Computed values

r²SCAN+rVV10 predicts that Ca4LaY3Se8 [R-3m] has an Im ε_inter at ħω = 3 eV of 0.87 and an Im ε_inter at ħω = 5 eV of 5.7.

r²SCAN predicts that CaIrP [P213] has an Im ε_inter at ħω = 0.5 eV of 22, an Im ε_inter at ħω = 0.75 eV of 23, an Im ε_inter at ħω = 1 eV of 28, an Im ε_inter at ħω = 1.25 eV of 29, an Im ε_inter at ħω = 1.5 eV of 18 and an Im ε_inter at ħω = 2 eV of 17.

r²SCAN predicts that L12 MnZn3 [Pm-3m] has an Im ε_inter at ħω = 3 eV of 19 and an Im ε_inter at ħω = 5 eV of 7.9.

r²SCAN predicts that Mo12Al3Si [Pmmm, #47] has an Im ε_inter at ħω = 3 eV of 24 and an Im ε_inter at ħω = 5 eV of 14.